{"compound": "orthorhombic RuBeSi", "space_group": "Fdd2", "method": "MPB, on r²SCAN with the gap of HSE06", "minimum pitch between two waveguides at 1550 nm [nm]": 732}
{"compound": "hexagonal MoN2H2", "space_group": "P63/mmc", "method": "MPB, on r²SCAN+rVV10 with the gap of HSE06", "minimum pitch between two waveguides at 1550 nm [nm]": 1088}
{"compound": "trigonal Zr2N2S", "space_group": "P-3m1", "method": "MPB, on r²SCAN with the gap of HSE06", "minimum pitch between two waveguides at 1550 nm [nm]": 1325}
{"compound": "cubic TaIrSn", "space_group": "F-43m", "method": "MPB, on r²SCAN+rVV10 with the gap of HSE06", "minimum pitch between two waveguides at 1550 nm [nm]": 822}
{"compound": "MgB7", "space_group": "Imma", "method": "MPB, on r²SCAN with the gap of HSE06", "minimum pitch between two waveguides at 1550 nm [nm]": 1257}
{"compound": "cubic LiZrRhSn", "space_group": "F-43m", "method": "MPB, on r²SCAN+rVV10 with the gap of HSE06", "minimum pitch between two waveguides at 1550 nm [nm]": 798}
{"compound": "monoclinic AgCuSb2S4", "space_group": "P21/m", "method": "MPB, on r²SCAN with the gap of HSE06", "minimum pitch between two waveguides at 1550 nm [nm]": 1078}
{"compound": "SnGeB6", "space_group": "Imma", "method": "MPB, on r²SCAN with the gap of HSE06", "minimum pitch between two waveguides at 1550 nm [nm]": 921}
{"compound": "1T-platinum disulfide", "space_group": "P-3m1", "system": "gap: HSE06, wavelength: 1550, height: 310", "method": "MPB, on r²SCAN+rVV10 with the gap of HSE06", "minimum pitch between two waveguides at 1550 nm [nm]": 808}
{"compound": "triclinic Hg3Re8Se16", "space_group": "P-1", "method": "MPB, on r²SCAN+rVV10 with the gap of HSE06", "minimum pitch between two waveguides at 1550 nm [nm]": 868}
{"compound": "GaSiSe", "space_group": "R-3m", "method": "MPB, on r²SCAN+rVV10 with the gap of HSE06", "minimum pitch between two waveguides at 1550 nm [nm]": 1270}
{"compound": "Ga3Mo4Se10S", "space_group": "P321", "method": "MPB, on r²SCAN+rVV10 with the gap of HSE06", "minimum pitch between two waveguides at 1550 nm [nm]": 997}
{"compound": "orthorhombic IrBeB3", "space_group": "Pmn21", "method": "MPB, on r²SCAN with the gap of HSE06", "minimum pitch between two waveguides at 1550 nm [nm]": 968}
{"compound": "tetragonal BeSbAs", "space_group": "P41212", "method": "MPB, on r²SCAN with the gap of HSE06", "minimum pitch between two waveguides at 1550 nm [nm]": 1072}
{"compound": "hexagonal W7Se6S8", "space_group": "P-62c", "method": "MPB, on r²SCAN+rVV10 with the gap of HSE06", "minimum pitch between two waveguides at 1550 nm [nm]": 975}
{"compound": "tetragonal Ag2ZnSiTe4", "space_group": "I-4", "method": "MPB, on r²SCAN with the gap of HSE06", "minimum pitch between two waveguides at 1550 nm [nm]": 1224}